Calculated properties

Calculations on tetragonal NaCuHgSiS4 [I-4, no. 82] with r2SCAN yield a ΔE_f of -0.69 eV per atom.